Simulation summary

crystal, space group, case, functional, remark, result
Ge1 Ni3 Pt1 Si3, #6, at p = 9 GPa, PBEsol, -, lattice parameter a 5.177 Å; unit cell dimension b 3.398 Å; cell length c 5.630 Å; crystal density 8.853 g/cm³; mean NN distance 2.291 Å; d_min(Pt–first shell) 2.345 Å
In2TeSe, -, sheet, PBE0@PBE, doubtful, E_vac − E_VBM 6.2 eV
Ba1 Cu3 Mn4 O12, #204, -, PBE+U, -, magnetization M 0.8 μB/atom
ordered Cd₀.₂₅Hg₀.₇₅Te, #215, -, SevenNet-l3i5 (machine-learned potential), -, formation energy from the elements -0.2 eV per atom